According to HSE06@PBE, Pb$_{2}$TlNbO$_{6}$ [Amm2] has a calculated E$_{gap}$ of 2.55 eV.